tetragonal NaBiTi2O6 (#99), neutral titanium-site vacancy (V_Ti), 40-atom cell, from the pure elements by PET-OMat-S (machine-learned potential) → defect formation enthalpy ΔHf 11.65 eV
orthorhombic ordered W0.25Mo0.75C (#31), (100) slab, 7.2 Å film by r²SCAN → mean NN distance 2.112 angstrom, slab thickness between the outermost nuclei 5.636 angstrom, shortest interatomic distance d_min 2.026 angstrom
cubic Zn3N2 (#206), gallium-on-zinc substitution (Ga_Zn), 1 in 24 by vdW-DF-cx (remark: doubtful: it includes the strain energy of another functional's geometry) → substitution energy E_sub 0.04 eV
trigonal Th2N2Se (#164), (11-20) slab, 4.0 Å film by HSE → ionization energy 4.62 eV
monoclinic La2Ag3Cu2 (#12), neutral nitrogen interstitial (N_i), 28-atom cell, from the pure elements by DFT-LDA (remark: doubtful: it includes the strain energy of another functional's geometry) → defect formation enthalpy ΔHf -1.80 eV
tetragonal Al2GeTe (#122), (110) slab, 14.8 Å film by MS-PBEl → CBM depth below vacuum 4.23 eV
tetragonal Nb7Mo (#139) by GGA-PBEsol → cell volume per atom 17.2 A^3/atom
chalcopyrite AgInS2 (#122), rhodium-on-silver substitution (Rh_Ag), 25% Rh by GGA-PBEsol (remark: doubtful: the moment doesn't fit the electron count, so bands are partly filled on this k-mesh) → calculated energy of the lowest unoccupied state relative to the highest occupied state 0.000 eV
Sr2RhCuO6, (100)-oriented film, about 10 Å thick by GGA-PBEsol → magnetic moment per atom 0.19 μB per atom
rhombohedral NaSrPb3B3N6 (#166) by GGA-PBEsol → Debye temperature derived from elastic moduli 328.0 K
tetragonal La3Ag2Zn (#123), (110) slab, 5.3 Å film by WC (remark: doubtful: it includes the strain energy of another functional's geometry) → specific surface energy 1.08 J/m2
tetragonal ordered ZnSn0.5Si0.5As2 (#121), (100) slab, 5.7 Å film by GGA-PBEsol → CBM depth below vacuum 4.86 eV
triclinic ordered Sn0.25Ge0.75S0.25Te0.5Se0.25 (#1) by SevenNet-l3i5 (machine-learned potential) → cell volume per atom 27.1 A^3/atom
orthorhombic BaIr2In5 (#71), (100) slab, 10.9 Å film by PET-MAD-S 1.6 (machine-learned potential) → specific surface energy 0.96 J/m2
orthorhombic Sr2ZnSbP (#46) by GGA-PBEsol → ΔHf -0.86 eV/atom
SrGeSe3 (C2/m), neutral Sr vacancy, 30-atom cell by AM05 (remark: doubtful: the moment doesn't fit the electron count, so bands are partly filled on this k-mesh) → net spin magnetisation per cell 1.664 Bohr magnetons, highest spin magnetic moment among all atomic sites 0.166 Bohr magnetons
SrPtGa (P-6m2), neutral C interstitial, 24-atom cell by r²SCAN → maximum atomic displacement in the host lattice 0.367 angstrom
tetragonal ordered BeSn0.5Ge0.5P2 (#82) by GGA-PBEsol → calculated width of the largest electronic gap close to EF 0.782 eV, calculated energy of the lowest unoccupied state relative to the highest occupied state 0.782 eV
monoclinic TaPt3Ni (#15), (001) slab, 6.7 Å film by HSE12s (remark: doubtful: it includes the strain energy of another functional's geometry) → specific surface energy 2.14 J/m2
orthorhombic Zn3S2Te (#44), neutral antisite sulfur on the tellurium sublattice (S_Te), 30-atom cell by GLLB-SC → calculated width of the largest electronic gap close to EF 2.169 eV, calculated energy of the lowest unoccupied state relative to the highest occupied state 2.169 eV
cubic Fe3Ge (#225), (110) slab, 8.0 Å film by DFT-LDA → work function φ 4.98 eV
RbMgAgTe2 (I-4m2), (100) surface, 13.4 Å film by DFT-LDA → ionization energy 4.59 eV
ZrCoGe (P4/nmm) by PET-OMat-S (machine-learned potential) → cell volume per atom 15.9 A^3/atom
rhombohedral CaNiPt3O8 (#166) by HSE → a 6.142 angstrom, lattice constant c 16.41 angstrom